DFT results

We ran HISS on the (1 1 0) surface plane of Fe<sub>3</sub>CoPt<sub>4</sub> (P4/mmm, No. 123) (9.5 Å slab) (remark: doubtful: the cells may be in different spin or electronic states, so their differences needn't come from the stated change) and found that its work function is 4.64 eV.